Computed values

## Mg2 S2 Te3 Zn3 [R3m]
SevenNet-l3i5 (machine-learned potential) results
lowest optical phonon at the zone centre (negative if imaginary): 28.66 cm⁻¹

## Ge1 La1 Rh1 [I41md]
DFT (PBEsol) results
lowest optical phonon at the zone centre (negative if imaginary): 26.22 cm⁻¹